r2SCAN meta-GGA predicts that the (221) surface of Gd3MgO (Pm-3m) has a surface formation energy of 1.00 J m-2.
r2SCAN meta-GGA gives the (100) face of antiperovskite BiSr₃N (remark: may be polar) a surface formation energy of 0.80 J m-2.
r2SCAN meta-GGA predicts that Ru₂CuO₆ (P321) has a compression modulus of 234 GPa.
r²SCAN+rVV10 predicts that Sn₃Dy₁₀Sb₃ (P6̄2m) has an average volume per atom of 27.4 Å³ per atom.
r2SCAN meta-GGA predicts that α-rubidium azide (I4/mcm) has a compression modulus of 21 GPa. Experiment gives it a bulk modulus of 24 GPa.
derived from HSE06, and from the study of doping limits (r²SCAN+rVV10, against HSE06's band edges) predicts that YCuTe2 (P3m1) has a separation of the n-type and p-type Fermi-level pinning energies of 0.38 eV.
r²SCAN+rVV10 gives PdMg₈ (I4/mmm) an average volume per atom of 20.4 Å³ per atom.
r2SCAN meta-GGA gives Nb7Fe6 (R-3m) a compression modulus of 179 GPa.
r²SCAN+rVV10 predicts that In₂Nb₅ (C2/m) has an elongation ratio of the Wulff shape of 1.01, a degree of flatness of the equilibrium particle shape of 1.03, a Wulff area fraction of the main facet family of 28.8 %, an average surface energy γ_avg of the Wulff particle of 2.17 J m-2, a formation energy of a 5 nm nanoparticle of 0.282 eV/atom and a particle sphericity from the Wulff construction of 0.94.
r²SCANh gives ordered Sn₀.₈₇₅Ge₀.₁₂₅O₂ (C2) a magnetic moment per atom of 0.00 μB/atom.
r2SCAN meta-GGA predicts that GaTi₃C₂ MAX phase has an elongation ratio of the Wulff shape of 1.14, a degree of flatness of the equilibrium particle shape of 1, a Wulff area fraction of the main facet family of 44 %, an average surface energy γ_avg of the Wulff particle of 2.27 J m-2, a formation energy of a 5 nm nanoparticle of -0.693 eV/atom and a particle sphericity from the Wulff construction of 0.91.
r2SCAN meta-GGA gives molybdenum (Im3̄m) a density ρ of 10.19 g/cm³, an energy above the convex hull of competing phases of 2 meV per atom, an atomization energy per atom of 5.63 eV/atom and a density of states at the Fermi level of 0.55 per eV per atom. In the lab, it shows a density of 10.2 g/cm³ (bc cubic, 293 K) and a cohesive energy of 158 kcal/mol (bcc, heat of sublimation).
r2SCAN meta-GGA gives the (010) surface of Mg2TiIr3 (Cmmm) (remark: on the MgTiIr2 side of (010), next to Ir) a r2SCAN E_act for CH₄_ads dissociation of 0.55 eV, a dissociative adsorption barrier of gas-phase CH₄ (r2SCAN) of 0.465 eV and an E_TS(CH₄ dissociation, r²SCAN) of 0.47 eV.
r2SCAN meta-GGA predicts that Ni₇Mg₂₄LiO₃₂ (P4/mmm) has an enthalpy of formation of -2.56 eV/atom.
the study of a defect (r²SCAN+rVV10, against HSE06's band edges) predicts that a Li dopant on a Zn site in ordered Cd₀.₂Zn₀.₈Te (P3m1) has a ΔH_f of the defect at E_F = E_VBM + E_g/2 in its most favorable growth limit of -0.31 eV.
r²SCANh gives Ta₈YLu₇O₃₂ (C2) a density ρ of 9.52 g/cm³ and an energy above the convex hull of competing phases of 0 meV per atom.
r2SCAN meta-GGA predicts that Ba2BiInO6 (Fm-3m) has a modulus of rigidity of 80 GPa and an E of 200 GPa.
RPBE gives the (111) face of Ir₇Fe (Fm3̄m) a RPBE adsorption energy of H of -0.42 eV, a RPBE adsorption energy of O of 0.46 eV and a RPBE adsorption energy difference E_ads(H) − E_ads(O) of -0.87 eV.
r²SCAN+rVV10 predicts that Heusler SnNi₂Sc (Fm3̄m) has a modulus of rigidity of 61 GPa and an E of 162 GPa.
r2SCAN meta-GGA gives the (110) surface of Sc3GaC (Pm-3m) a surface formation energy of 1.73 J m-2.
r2SCAN meta-GGA gives the (100) face of PtICl (P1̄) a VBM depth below vacuum of 6.03 eV.
band alignment in G0W0 (on r²SCAN's bands) gives the (110) face of ordered CdTe₀.₂₅Se₀.₂₅S₀.₅ (I4̄2m) a G₀W₀ ionisation potential (IP) of 6.76 eV and a depth of the G0W0 conduction band minimum below the vacuum level at the most stable surface of 4.93 eV.
r²SCAN+rVV10 predicts that the (111) face of CuPt₂Ti (P4/mmm) has a surface formation energy of 1.82 J m-2.
r2SCAN meta-GGA gives AgPTe (Pnma) a modulus of rigidity of 15 GPa and an E of 41 GPa.
r2SCAN meta-GGA predicts that the (100) surface of Na2SiO3 (Cmc21) has a semilocal EA of 0.17 eV and a semi-local DFT ionization potential (IP) of 4.81 eV.
r2SCAN meta-GGA predicts that UK₄O₅ (P1̄) has a modulus of rigidity of 24 GPa and an E of 61 GPa.
r2SCAN meta-GGA gives Ag₆BaF₁₂ (R3̄m) a density ρ of 6.07 g/cm³, an energy above the convex hull of competing phases of 18 meV per atom and an atomization energy per atom of 3.28 eV/atom.
the study of a defect (r²SCAN+rVV10, against HSE06's band edges) predicts that an interstitial H atom in Cu₂Ba₂S₃ (C2/m) has a ΔH_f of the defect at E_F = E_VBM + E_g/2 in its most favorable growth limit of 0.47 eV.
r2SCAN meta-GGA predicts that the (112) surface of UMoSi (Pnma) (remark: on (112), next to Mo and U) has a r2SCAN E_act for H₂_ads dissociation of 0.01 eV, a r2SCAN final-state (FS) energy of H₂ split into neighbouring adsorbates of -1.25 eV and an E_TS(H₂ dissociation, r²SCAN) of -0.66 eV.
r²SCAN+rVV10 gives CsTl3Bi2 (C2/m) an average volume per atom of 36.1 Å³ per atom.
r2SCAN meta-GGA predicts that CdAg₇Li₄ (P1̄) has an enthalpy of formation of -0.14 eV/atom.
r²SCAN with spin-orbit coupling predicts that In₂Ba₃O₆ (I4/mmm) has a Rashba-like share of the spin pattern at the bottom of the conduction band (r2SCAN meta-GGA) of 0.00 % and a ΔE_valley (VBM, r2SCAN) of 0.000 meV.